DFT results

The reaction N-H* + TaCl5 → N-TaCl4* + HCl on a-Si3N4 with 4.3 NH2/nm² and 4.3 NH/nm² (in-plane cell area 1.16 nm²) was studied in HSE06-D3(BJ)//r²SCAN+rVV10 (remark: r2SCAN+rVV10 missed its lab check on barriers; its edge-sharing tetrahedra may be unusually reactive; one patch of a glass that a learned potential made; the slab has a lower form), where its transition-state energy (relative to the separated reactants) equals -1.25 eV. In at a substitutional site next to Al at a substitutional site in c-Si (minimum-energy configuration at every charge state) was studied in HSE06, where its relaxation volume (charge 0) equals 17.5 Å³, its slope of the formation energy with tensile biaxial strain in the (001) plane (charge 0) equals -135 meV/%, its slope of the formation energy with tensile strain under uniaxial stress along [110] (charge 0, minimum over orientations) equals -113 meV/% and its slope of the formation energy with tensile strain under uniaxial stress along [110] (charge 0, maximum over orientations) equals -13 meV/%. Within r²SCAN+rVV10, the reaction O-ZnEt* + N2O → O-Zn(OEt)* + N2 (oxidant's insertion; following O-H* + ZnEt2 → O-ZnEt* + C2H6; the grafted Zn is bonded to one O and one OH of the surface) on hydroxylated ZnO (wurtzite) (0001), 5.6 bridging OH/nm^2 (in-plane supercell area 1.08 nm²) (remark: a structure isn't fully relaxed; the polar slab has an unscreened field) is found to have a Bader charge of the reacting Zn atom at the transition state of 1.24 e, a Bader charge of the reacting C atom at the transition state of -0.14 e, a Bader charge of the reacting N atom at the transition state of 0.06 e and a Bader charge of the reacting O atom at the transition state of -0.62 e. The etch step *WOCl3 + *Cl → WOCl4(g) (the W is an adatom, and takes Cl from the terrace) on W(110) + 0.9 Cl nm⁻² (terrace) (1.13 nm² slab cell) was studied in rev-vdW-DF2//r²SCAN+rVV10 (remark: not checked against measurements), where its reaction energy (to the separated products) equals 5.70 eV, its reaction energy (to the adsorbed product in its lowest form found) equals 1.38 eV and its desorption energy of the gaseous product (from its lowest adsorbed form found) equals 4.31 eV. the aqueous cleavage of the Si-O bond of SiH-O at a corner of the cage Si4O6, whose other corners bear H (a cluster model of hydrogen silsesquioxane) by H3PO4 (associative attack at 1 molar etchant, with 3 more water molecules included explicitly) was studied in ωB97M-V/SMD//B3LYP-D4 (remark: this method missed its lab check; the change with temperature is unreliable), where its Gibbs energy barrier at 80 °C (largest rise from the reactants or any minimum reached first) equals 56.0 kJ/mol, its log10 of the Eyring rate per bond in s⁻¹ (80 °C, 1 mol/L of etchant) equals 4.6, its Gibbs energy barrier at 160 °C (largest rise from the reactants or any minimum reached first) equals 72.8 kJ/mol and its log10 of the Eyring rate per bond in s⁻¹ (160 °C, 1 mol/L of etchant) equals 4.2. Within r²SCAN+rVV10, nickel cluster (n = 4) on a bare NiAl(110) substrate (putative global minimum, unreacted with the surface) (remark: this method missed its lab check; a larger cell may hold a lower, longer shape) is found to have a binding energy per atom against isolated adatoms (positive if bound) of 0.34 eV, an energy to detach one atom as an isolated adatom of 0.60 eV, an energy per atom relative to the bulk metal of 0.86 eV, a binding energy per atom against free atoms (positive if bound) of 3.98 eV and an energy to split into adsorbed clusters of 2 and 2 atoms of 0.88 eV. Within PBEsol, tetragonal (P42/nmc) Hf0.5Zr0.5O2 with La on 6.25% of the cation sites and compensating vacancies on 1.56% of the O sites (clamped to the polar phase's (001) plane at -2% biaxial strain, in its own lowest orientation, one quasi-random Hf15Zr15La2O63 cell) (remark: the same calculation in r2SCAN+rVV10 missed its lab check) is found to have an energy relative to the polar Pca21 film of 14.3 meV per formula unit. the cleavage of the Si–Sn bond by HF in water for the SiH3-SnH3 cluster model of SiGeSn (associative attack at 1 molar etchant, with 3 more water molecules included explicitly) was studied in r²SCAN-D4/SMD//B3LYP-D4 (remark: this method missed its lab check; the change with temperature is unreliable; rough, as its top isn't a saddle), where its log10 of the Eyring rate per bond in s⁻¹ (80 °C, 1 mol/L of etchant) equals 0.5. Within RPA@PBEsol//r²SCAN+rVV10, ruthenocene on clean Mo(110) (molecular adsorption, coverage 0.89 nm⁻²) (remark: not checked against measurements; partly dissociated, with a bond stretched by over 18%) is found to have an adsorption energy (negative if bound) of -3.02 eV. the gas-phase reaction ZnCl(SMe) → ZnCl + SMe was studied in ωB97M(2)//PBE0-D3(BJ) (remark: not checked against measurements), where its bond dissociation enthalpy at 298 K equals 320.2 kJ/mol. Within rev-vdW-DF2//r²SCAN+rVV10, the reaction O-H* + Si2H6 → O-SiH3* + SiH4 (first ligand exchange) on non-crystalline SiO2 with 4.1 surface OH per nm² (in-plane supercell area 1.45 nm²) (remark: r2SCAN+rVV10 missed its lab check on barriers; one patch of a glass that a learned potential made) is found to have an activation barrier (from the adsorbed state) of 1.83 eV, a transition-state energy (relative to the separated reactants) of 1.31 eV, a reverse barrier (from the adsorbed products) of 2.64 eV and an overall barrier (largest rise from any state to a later one, desorption included) of 1.83 eV. Within ωB97M-V//ωB97X-D3(BJ), the gas-phase dissociative ionization e⁻ + PHF → PH⁺ + F + 2 e⁻ (remark: not checked against measurements) is found to have a thermochemical threshold energy at 0 K of 14.74 eV. Ga and La co-doped wurtzite AlN (12.5% and 12.5% of cation sites, respectively) (relaxed lattice parameters and positions (zero stress), one Al36Ga6La6N48 SQS, no configurational averaging) was studied in LDA (remark: the same calculation in r2SCAN+rVV10 missed its lab check), where its electromechanical coupling kt² equals 7.1 %. Within rev-vdW-DF2//r²SCAN+rVV10, the reaction HfCp(OMe)3 → Hf(C5H5)(OMe)2* + OMe* (HfCp(OMe)3 = (cyclopentadienyl)trimethoxohafnium) on amorphous Al2O3 with 7.2 OH per nm² (1.11 nm² cell) (remark: r2SCAN+rVV10 missed its lab check on barriers; a lower path may exist; crowded by its periodic images; one patch of a glass that a learned potential made; the slab has a lower form) is found to have an activation barrier (from the adsorbed state) of 0.63 eV and a transition-state energy (relative to the separated reactants) of -1.00 eV. Migration of the O interstitial in Rh [Fm-3m, no. 225] was studied in r2SCAN (remark: this method missed its lab check on diffusivities), where its migration barrier for diffusion in three dimensions (without zero-point energy) equals 1.53 eV and its migration barrier for diffusion in three dimensions (with zero-point energy) equals 1.50 eV. Within r²SCAN+rVV10//rev-vdW-DF2, the reaction Al(CH2CHCH2)(C2H5)2* → Al(CH2CHCH2)(C2H5)* + C2H5* on Al/Ir-terminated IrAl(110) (remark: the same calculation in rev-vdW-DF2 missed its lab check) is found to have an activation barrier from the adsorbed reactant of 0.14 eV and an energy of the transition state relative to the gas-phase reactant of -3.24 eV.